With HSE06//r²SCAN+rVV10, we obtain for the removal of one surface atom as SiF2(g) on 2×1-reconstructed Si0.5Ge0.5(100) surface, one H on each dimer atom, after it has adsorbed 1.6 HF per nm² (simulation cell with a 1.23 nm² cross-section parallel to the surface) (remark: not checked against measurements; a rebuilt layer, which a real surface needn't reach; an upper bound; one random arrangement of the alloy) a removal energy (at the easiest site found, with any ligands taken from the surface) of 2.96 eV.